DFT results

Q: What does r2SCAN on HSE06 geometries give for Ag on Hf's site in monoclinic HfO2 in P21/c (charge +2, spin 1/2, about C1 symmetry, nucleus: O with 1 Ag at 2.07 Å and 3 Hf at 2.17 to 2.36 Å, 2.71 Å from the atom with the most spin) (remark: in a test radical the isotropic part was over 25% off the all-electron value)?
A: The isotropic hyperfine parameter a for ¹⁷O is -4.94 MHz and the ¹⁷O dipolar hyperfine coupling T (A∥ = a_iso + 2T) is -4.96 MHz.

Task: estimate the r2SCAN on HSE06 geometries result for Br incorporated on the O sublattice in bixbyite indium sesquioxide (charge +2, spin 1/2, about C1 symmetry, nucleus: Br with 1 O at 2.36 Å and 4 In at 2.48 to 2.97 Å, part of the defect, 2.36 Å from the atom with the most spin) (remark: the isotropic part lacks core polarization; in a test radical the isotropic part was over 25% off the all-electron value).
Answer: isotropic hyperfine coupling constant a_iso of ⁷⁹Br 423 MHz and anisotropic ⁷⁹Br hyperfine constant b (A∥ = a + 2b) 211 MHz

Q: What does hybrid DFT (HSE06) give for Mo incorporated on the Si sublattice in 4H-carborundum (4H polytype, charge -1, spin 3/2, on the quasi-cubic site of Si, about Cs symmetry, nucleus: Si with 4 C at 1.85 to 1.91 Å, 3.06 Å from the atom with the most spin, mean of 3 alike)?
A: The Voronoi spin population of the atom is 0.019 electrons, the integrated s spin density inside the atomic PAW sphere is 0.005 electrons, the l = 1 component of the spin population in the atom's PAW sphere is 0.006 electrons and the d-orbital spin population in the atom's PAW sphere is 0.002 electrons.

Task: estimate the ωB97X-D3(BJ) result for NiCl2 + SiHCl3 → NiH(SiCl3)Cl2 (gas phase, oxidative addition).
Answer: transition-state entropy at 298 K and 1 bar (relative to the separated reactants, triplet path) -125.3 J/(mol K) and zero-point contribution to the transition-state enthalpy (relative to the separated reactants, triplet path) -7.6 kJ/mol

Task: estimate the r2SCAN with a full core hole result for the O atom (of those within 4 Å) whose 1s level changes most at an O vacancy (charge 0) in a-Ga-Zn-O (cation ratio Ga:Zn = 5:1) (remark: such values missed their lab check; a learned potential made the glass; some sites include a lasting rearrangement of the glass).
Answer: maximum signed shift among 32 sites of the O K-edge NEXAFS onset from that of the same atom in the defect-free cell 0.26 eV, O K-edge NEXAFS onset shift scatter (1σ, N = 32 sites) 0.38 eV, O K-edge XANES onset-energy shift relative to the defect-free host at the same atom, averaged over the 3 sites coordinated by 2 Ga -1.13 eV, O K-edge XAS onset shift vs. the same atom without the defect (mean of the 14 sites with 2 Ga and 1 Zn nearest neighbors) -0.37 eV, O K-edge XANES onset-energy shift relative to the defect-free host at the same atom, averaged over the 7 sites coordinated by 3 Ga -0.30 eV and O K-edge XAS onset shift vs. the same atom without the defect (mean of the 3 sites with 3 Ga and 1 Zn nearest neighbors) -0.20 eV

Task: estimate the RPBE result for Zr migration by the vacancy mechanism in Ni in Fm-3m (path: the lowest for long-range travel, on Ni's site, paired with a vacancy of Ni) (remark: this method missed its lab check).
Answer: pressure derivative of the migration barrier, dE_m/dP 2.5 Å³, dE_m/dε for in-plane biaxial strain, (111) plane (ε > 0 in tension, min. over orientations) -56 meV/%, dE_m/dε for in-plane biaxial strain, (111) plane (ε > 0 in tension, max. over orientations) -24 meV/%, minimum strain derivative of the migration barrier over orientations, uniaxial stress along [100] (tensile strain positive) -84 meV/% and maximum strain derivative of the migration barrier over orientations, uniaxial stress along [100] (tensile strain positive) 55 meV/%

Q: What does HSE06//r2SCAN+rVV10 give for a single H atom adsorbed on monolayer WS2 (remark: the same calculation in r2SCAN+rVV10 missed its lab check on barriers)?
A: The Ed (hopping, easiest direction) is 0.410 eV.

Task: estimate the r2SCAN molecular dynamics result for a primary knock-on silicon atom in disilicon dinitride oxide (sinoite structure, axes c < b < a, bonded to 3 N and 1 O, 200-atom cell at 0 K, kicked along [0.4 -1 0.14], 32° from pointing at a bonded neighbour, on a line that passes 0.5 Å from the Si atom 3.0 Å ahead).
Answer: peak displacement of the struck atom (11.9 eV recoil) 0.94 Å, peak displacement of the struck atom (17.2 eV recoil) 1.26 Å, peak displacement of the struck atom (20.6 eV recoil) 1.41 Å, peak displacement of the struck atom (24.8 eV recoil) 1.56 Å, peak displacement of the struck atom (29.7 eV recoil) 1.68 Å and peak displacement of the struck atom (35.7 eV recoil) 1.81 Å

Task: estimate the PBEsol on rescaled r2SCAN geometries result for interstitial O in NbSi2 in P6222 (under 1 bar of O2, if no compound forms) (remark: not checked against measurements).
Answer: log₁₀ solubility of O (O/host atomic ratio) at 400 °C -2.3 and log₁₀ solubility of O (O/host atomic ratio) at 800 °C -3.2

Task: estimate the LC-ωPBE-D3(BJ)/SMD//B3LYP-D4 result for the solution reaction HCl + Hf(OH)3(OHfF2(OH)) → HfF2Cl(OH) + Hf(OH)4 (solvent: water) (undissociated molecules at 1 mol/L in pure water, no explicit solvent) (remark: checked against only a few measurements).
Answer: reaction Gibbs energy ΔrG at 25 °C -16.1 kJ/mol

Task: estimate the r2SCAN ΔSCF on r2SCAN+rVV10 geometries result for an O atom (in O2; bonded to O, and to Ga of the surface; accepting an H bond from O; one of 2 alike) of reacted H2O2 (split into O2 (on Ga) and 2 × H (on O)) on bare β-Ga2O3 (010) surface (coverage 0.73 per nm²) (remark: not checked against measurements; the surface is metastable, as it has a lower form; other products may be lower).
Answer: initial-state term of the O 1s core-level binding-energy shift relative to O with H and O neighbours in gaseous H2O2 -0.25 eV

Task: estimate the r2SCAN-D4//ωB97X-D3(BJ) result for the gas-phase oxidative addition Mo(CH2CHCHCH2)2 + CH3CH2I → Mo(CH2CHCHCH2)2(C2H5)I (remark: the same calculation in ωB97M-V missed its lab check on activation energies; backside and radical paths weren't searched).
Answer: TS enthalpy relative to isolated reactants (triplet surface, T = 298 K) 16.1 kJ/mol

Task: estimate the ωB97M-V//ωB97X-D3(BJ) result for the gas-phase dissociation Co(CO)(NO)(py)⁺ → Co(NO)(py)⁺ (rearranged) + CO (py: pyridine) (remark: not checked against measurements; spin-contaminated; a ground state's spin is unsure).
Answer: 0 K dissociation energy 0.71 eV

Task: estimate the ωB97M-V//ωB97X-D3(BJ) result for the gas-phase ligand exchange PtH2(MeCp)(CH3) + SiH4 → PtH3(MeCp) + SiH3CH3 (remark: not checked against measurements).
Answer: molar reaction enthalpy ΔrH at T = 298 K -65.8 kJ/mol, reaction free energy ΔG at 100 °C and 1 bar -72.5 kJ/mol, reaction free energy ΔG at 200 °C and 1 bar -74.7 kJ/mol, reaction free energy ΔG at 300 °C and 1 bar -77.0 kJ/mol and reaction free energy ΔG at 400 °C and 1 bar -79.3 kJ/mol

Q: What does r2SCAN+rVV10 give for the band of the symmetric Si-C stretch of CH3 bonded to Ru and Si (one mode per cell) at the reacting site before the step SiMe3* → SiMe2* + Me* (earlier: SiMe3(NMe2) dissociates at its bond to NMe2) on bare Ru(0001) (1.0 nm² cell)?
A: The mean bond distance of the stretching bonds is 1.929 Å and the k∥ (Cartesian, interatomic, along the bond) is 9.0 eV/Å².

Task: estimate the r2SCAN+rVV10 result for the reaction S-S + HCl → S-Cl + H-S of one molecule with one S-S bond in vitreous GeS2 (at one 2.06 Å bond picked for a low transition state, with the attacked S bonded to 1 S and 1 Ge, and the leaving S to 2 S at an angle of 107° to the bond, in the product) (remark: a learned potential made the glass).
Answer: S(attacked)–S(leaving) distance 3.25 Å, d(S–Cl) between the attacked atom and the Cl from the molecule 2.09 Å, internuclear distance r from the transferred H to the Cl of the attacking molecule 3.45 Å and S···H distance (leaving atom to transferred atom) 1.36 Å

Q: What does r2SCAN+rVV10 give for layered hexagonal AlN co-doped with 8.33 cat% Ca and 8.33 cat% Zr, held flat (clamped to the wurtzite phase's (0001) plane at +1% biaxial strain, one quasi-random Al40Ca4Zr4N48 cell)?
A: The mean Bader charge on Al atoms is 2.51 e, the mean Bader charge on Ca atoms is 1.36 e, the mean Bader charge on Zr atoms is 2.31 e and the mean Bader charge on N atoms is -2.40 e.

Q: What does harmonic transition-state theory on rev-vdW-DF2 give for the reaction RhCl(CO)2* → Rh(CO)2* + Cl* on Rh(211) precovered with 11.2 H per nm² (1.07 nm² cell) (remark: this method missed its lab check on clean surfaces' barriers; the barrier may be too high, as the path starts above the reactants' lowest state; may be too fast, as any rise to the separated fragments isn't counted)?
A: The log10 of the forward rate constant in s⁻¹ at 200 °C is 7.9, the log10 of the forward rate constant in s⁻¹ at 300 °C is 8.8 and the log10 of the forward rate constant in s⁻¹ at 400 °C is 9.4.

Task: estimate the LAK on r2SCAN geometries result for an O atom (bonded to 2 In, 1 Ga and 1 Zn; 2.90 Å from the defect) at interstitial H (charge +1; as a hydroxyl; nearest metals In at 2.5 Å, In at 2.6 Å, In at 2.6 Å, In at 2.7 Å and Ga at 2.8 Å) in amorphous 4:1:1 indium-gallium-zinc oxide (remark: such values missed their lab check; a learned potential made the glass).
Answer: C_Q(¹⁷O) -2.03 MHz

Task: estimate the HSE06 on r2SCAN geometries result for oxygen-doped 4H-SiC (P6_3mc) containing 1.3×10²¹ cm⁻³ of substitutional O_Si (2.78% of that sublattice) (periodic array of neutral dopants, site beside 4 C (hexagonal), at the undoped r2SCAN lattice, site symmetry m, no spin-orbit coupling) (remark: not checked against measurements; another form is close in energy, and other methods may prefer it; one dopant per cell can't show mixed charge states).
Answer: number of free carriers per dopant atom in the host bands 0.00

Task: estimate the hybrid DFT (HSE06) result for a single Si vacancy in the near-interface region of Al2O3 on (001)-oriented Si (4.6 Å into the Si from interface 2, the lower (001) face of Si against Al2O3, at a site bonded to 4 Si) (remark: one site in one model; this method missed its lab check).
Answer: E(+1/0) − EV, with EV of Si 0.00 eV, E_CBM(Si) − ε(+1/0) 1.13 eV, (+1/0) charge transition level above the VBM of amorphous Al2O3 3.41 eV and separation between the amorphous Al2O3 conduction-band edge and the +1/0 trap level, EC − Et 2.03 eV

Task: estimate the r2SCAN + T-matrix result for F incorporated on the O sublattice in wurtzite beryllium monoxide (charge +1) (remark: not checked against measurements; the defect's scattering is probably a little low; a charged defect's resonance can depend on the cell's size).
Answer: first (lowest) phonon-scattering resonance frequency, from phase shifts, whether sharp or broad 7.1 THz

Q: What does hybrid DFT (HSE06) give for Si-site Hf near the boundary between SiO2 and polar-face 4H-SiC (2.5 Å into the amorphous SiO2 from interface 2, the C face, (000-1), of 4H-SiC against SiO2, at a site bonded to 1 C + 3 O) (remark: one site in one model; shallow levels aren't counted; includes a wider rearrangement of the stack; its rebonding leaves an atom further out short of a bond)?
A: The most stable defect charge state at the valence-band edge of 4H-SiC is 1 e and the stable charge state at the CBM of 4H-SiC is -2 e.

Task: estimate the DFT (r2SCAN) result for boron monoarsenide in F-43m (in compression along [110], other stresses relaxed).
Answer: (V − V0)/V0 at 0.8% strain in compression -0.6 %, (V − V0)/V0 at 2% strain in compression -1.5 %, (V − V0)/V0 at 4% strain in compression -3.1 %, (V − V0)/V0 at 6% strain in compression -4.7 %, (V − V0)/V0 at 8% strain in compression -6.2 % and (V − V0)/V0 at 10% strain in compression -7.9 %